DFT results

Calculations on MoH2Cp2 adsorbed on Mo(110) precovered with 11.4 O per nm² (lateral cell area: 1.75 nm²) with rev-vdW-DF2 (remark: this method missed its lab check on clean surfaces; an adsorbate's ring lies on the surface, and has nearly left its metal; an adsorbed state may be short-lived; it may split as it lands; the layer has a lower arrangement that the search missed) yield an E_ads − E_ads(clean surface), positive if weaker of 2.29 eV.
With optB88-vdW//rev-vdW-DF2, we obtain for OH adsorbed on the Ir(211) surface with 1.6 preadsorbed acetylacetonate ligands per nm² (1.82 nm² cell, acac: acetylacetonate) (remark: the same calculation in rev-vdW-DF2 missed its lab check on clean surfaces; the layer has a lower arrangement that the search missed; the search may have missed a lower arrangement of the layer; the clean surface's cell may differ in width) an E_ads − E_ads(clean surface), positive if weaker of 0.08 eV.
Calculations on CH3OH adsorbed on Rh(211) precovered with 1.7 acac per nm² (1.78 nm² cell, acac: acetylacetonate) with r2SCAN+rVV10//rev-vdW-DF2 (remark: the same calculation in rev-vdW-DF2 missed its lab check on clean surfaces; the slab's lower magnetic state isn't used; the clean surface's cell may differ in width) yield an E_ads − E_ads(clean surface), positive if weaker of -0.24 eV.
With rev-vdW-DF2, we obtain for H₂O/Ru(0001) precovered with dmbd at a density of 1.3 nm⁻² (1.59 nm² cell, dmbd: 2,3-dimethylbutadiene) (remark: this method missed its lab check on clean surfaces; the clean surface's cell may differ in width) an E_ads − E_ads(clean surface), positive if weaker of 0.04 eV.
With rev-vdW-DF2, we obtain for HF adsorbate on RuSi(110) in the CsCl structure, terminated by both Ru and Si, carrying 14.4 preadsorbed F per nm² (lateral cell area: 0.97 nm²) (remark: this method missed its lab check on clean surfaces; the surface itself rearranges; the layer rearranges into a lower form than its reference; an adsorbed state may be short-lived; the layer has a lower arrangement that the search missed; the search may have missed a lower arrangement of the layer; may include a further rebuilding of the surface; the layer is metastable; it binds differently on the clean surface) an E_ads − E_ads(clean surface), positive if weaker of -0.13 eV.
With RPBE//rev-vdW-DF2, we obtain for AlH(CH₃)* on Al/Ni-terminated NiAl(110) bearing 1.2 pre-adsorbed 1,4-diisopropyl-1,4-diazabutadiene (iPr-dad) molecules per nm² (1.64 nm² cell, iPr-dad: 1,4-diisopropyl-1,4-diazabutadiene) (remark: the same calculation in rev-vdW-DF2 missed its lab check on clean surfaces; the clean surface's cell may differ in width) an E_ads − E_ads(clean surface), positive if weaker of 0.34 eV.
With optB88-vdW//rev-vdW-DF2, we obtain for AlH(CH3)2 adsorbed on Al-terminated RuAl(100) precovered with 2.5 (EtCp) per nm² (1.61 nm² cell) (remark: the same calculation in rev-vdW-DF2 missed its lab check on clean surfaces; the layer rearranges into a higher form than its reference, and a lower one may exist; the search may have missed a lower arrangement of the layer; the clean surface's cell may differ in width) an E_ads − E_ads(clean surface), positive if weaker of 0.72 eV.
Calculations on MoO₂Br₂ adsorbed on Si-terminated Mo₃Si(110) precovered with 11.8 O per nm² (lateral cell area: 1.35 nm²) with rev-vdW-DF2 (remark: this method missed its lab check on clean surfaces; the surface itself rearranges; the layer rearranges into a higher form than its reference, and a lower one may exist; it may split as it lands; the layer has a lower arrangement that the search missed) yield an E_ads − E_ads(clean surface), positive if weaker of 1.21 eV.
Calculations on SiHI2 adsorbed on Ni-terminated δ-Ni2Si(100) (axes b < a < c) precovered with 15.3 Si per nm² (1.05 nm² cell) with RPBE//rev-vdW-DF2 (remark: the same calculation in rev-vdW-DF2 missed its lab check on clean surfaces; an adsorbed state may be short-lived) yield an E_ads − E_ads(clean surface), positive if weaker of 1.36 eV.
With rev-vdW-DF2, we obtain for Si2H6 adsorbed on Si-terminated tetragonal MoSi2(112) precovered with 3.6 (Cp) per nm² (lateral cell area: 1.65 nm²) (remark: this method missed its lab check on clean surfaces; the search may have missed a lower arrangement of the layer; the clean surface's cell may differ in width) an E_ads − E_ads(clean surface), positive if weaker of 0.06 eV.
With RPBE//rev-vdW-DF2, we obtain for Al(CH3)2 adsorbed on Al-terminated θ-CuAl2(001) precovered with 3.8 (Cp) per nm² (lateral cell area: 1.83 nm²) (remark: the same calculation in rev-vdW-DF2 missed its lab check on clean surfaces; the surface itself rearranges; an adsorbed state may be short-lived; the search may have missed a lower arrangement of the layer; the clean surface's cell may differ in width) an E_ads − E_ads(clean surface), positive if weaker of 1.09 eV.
With RPBE//rev-vdW-DF2, we obtain for atomic I on Si-terminated TaSi₂(101̄2) with 11.8 Si per nm² preadsorbed (lateral cell area: 1.53 nm²) (remark: the same calculation in rev-vdW-DF2 missed its lab check on clean surfaces; the surface itself rearranges) an E_ads − E_ads(clean surface), positive if weaker of -0.24 eV.
With optB88-vdW//rev-vdW-DF2, we obtain for the Al(CH₃)₃/RhAl(110) adsorption system (Al/Rh-terminated, 7.9 CH₃/nm² preadsorbed) (lateral cell area: 1.01 nm²) (remark: the same calculation in rev-vdW-DF2 missed its lab check on clean surfaces; an adsorbed state may be short-lived; it binds differently on the clean surface) an E_ads − E_ads(clean surface), positive if weaker of 0.76 eV.